{"formula": "Cu₄Ge₂Ti₃", "sg": "No. 189", "case": "(10-10) surface, thickness t = 15.9 Å", "xc": "r2SCAN", "work function φ [eV]": 3.68}
{"formula": "GeSn", "sg": "No. 194", "xc": "LDA", "DOS within ~0.4 eV of EF [states/eV per atom]": 0.089}
{"formula": "In₂Mg₅Sr", "sg": "No. 71", "case": "Al_{In}, 1 out of 6", "xc": "MS2", "remark": "doubtful: it includes the strain energy of another functional's geometry", "substitution energy E_sub [eV]": 0.37}
{"formula": "CaMg₂N₂", "sg": "No. 164", "case": "Ge_{N}, 1 out of 18", "xc": "r2SCAN", "length of lattice vector a [Å]": 3.582, "unit-cell edge length c [Å]": 6.154, "average of the 4 shortest interatomic distances from the doping site [Å]": 2.492, "ΔV_atom/V_atom [%]": 4.543}
{"formula": "Mo₃Se₄Te₄W", "case": "Mo_{Se}× (site 3 of 4) in a sheet, 72 atoms/cell", "xc": "rMS-RPBEl", "remark": "doubtful", "electron affinity [eV]": 4.28}
{"formula": "SrTa2V2O11", "sg": "Cm", "xc": "HSE06", "length of lattice vector a [Å]": 9.536, "lattice parameter b [Å]": 5.544, "unit-cell edge length c [Å]": 9.558}
{"formula": "As₂Cd", "sg": "No. 98", "case": "Pd_{As}, doped with 6.25% palladium", "xc": "r2SCAN", "length of lattice vector a [Å]": 8.047, "unit-cell edge length c [Å]": 4.681, "average of the 4 shortest interatomic distances from the doping site [Å]": 2.615, "ΔV_atom/V_atom [%]": -0.663}
{"formula": "La₂Sn₂Sr", "sg": "No. 127", "case": "(100) surface, thickness t = 13.5 Å", "xc": "SG4", "DOS within ~0.2 eV of EF [states/eV per atom]": 0.847}
{"formula": "N₂YZr", "sg": "No. 123", "xc": "PBEsol", "DOS within ~0.2 eV of EF [states/eV per atom]": 0.228, "mean Fermi velocity ⟨vF⟩ [10⁵ m/s]": 8.786, "GH [GPa]": 157.5, "VRH-averaged elastic modulus E [GPa]": 381.0, "elastic stiffness coefficient c11 [GPa]": 413.2, "elastic stiffness coefficient c12 [GPa]": 147.0}
{"formula": "Mo₂Ta", "sg": "No. 139", "case": "Pb_{Mo}, 1 out of 18", "xc": "HSE06", "remark": "doubtful", "substitution energy E_sub [eV]": 3.05}
{"formula": "ErGe₂Ni₂", "sg": "No. 139", "xc": "PBEsol", "largest on-site spin moment [μB]": 2.559}
{"formula": "C₅NbSi₂Ti₂", "sg": "No. 156", "xc": "PBEsol", "DOS within ~0.4 eV of EF [states/eV per atom]": 0.312}
{"formula": "AmI₂", "sg": "No. 14", "case": "(001) surface, thickness t = 7.6 Å", "xc": "PBEsol", "specific surface energy [J m⁻²]": 0.24}
{"formula": "InLaMgSr", "sg": "No. 216", "case": "(110) surface, thickness t = 5.6 Å", "xc": "PBEsol", "work function φ [eV]": 2.79}
{"formula": "F₆IrNa₂", "sg": "No. 162", "xc": "HSE06", "calculated largest gap near EF [eV]": 2.421, "calculated energy gap between occupied and unoccupied states [eV]": 2.061, "largest on-site spin moment [μB]": 0.638}
{"formula": "AsMgPSn", "sg": "No. 9", "case": "(010) surface, thickness t = 12.7 Å", "xc": "r2SCAN", "specific surface energy [J m⁻²]": 0.72}
{"formula": "O₂Sr", "sg": "No. 63", "case": "(100) surface, thickness t = 5.2 Å", "xc": "GW (G₀W₀@r2SCAN)", "remark": "doubtful", "calculated bandgap [eV]": 5.50}
{"formula": "In₂Pt₃", "sg": "No. 194", "case": "Ni_{Pt}, 1 out of 24", "xc": "OFR2", "remark": "doubtful: it includes the strain energy of another functional's geometry", "substitution energy E_sub [eV]": 0.63}
{"formula": "AsP₅", "sg": "No. 8", "case": "two-dimensional (2D) nanosheet, 3 ML", "xc": "r2SCAN+D3(BJ)", "remark": "doubtful", "ionisation energy [eV]": 5.01}
{"formula": "AgCuSn", "sg": "F-43m", "case": "(110) surface, 6.4 Å film", "xc": "PBEsol", "remark": "doubtful", "DOS within ~0.2 eV of EF [states/eV per atom]": 0.407}
{"formula": "AlAs₄GaSiZn", "sg": "No. 82", "xc": "rVV10", "bulk modulus [GPa]": 63}
{"formula": "Pt4PdS8", "sg": "R-3m", "case": "neutral Pd interstitial, 26-atom cell", "xc": "PBEsol", "DOS within ~0.4 eV of EF [states/eV per atom]": 0.349}
{"formula": "Co3N", "sg": "P6322", "case": "Se substituting for N, 1 in 6", "xc": "PBEsol", "substitution energy E_sub [eV]": 3.36}
{"formula": "PdZn₇", "sg": "No. 225", "case": "Mg_{Zn} (next to 12 Zn), 1 out of 28", "xc": "HSE06", "DOS within ~0.4 eV of EF [states/eV per atom]": 0.218}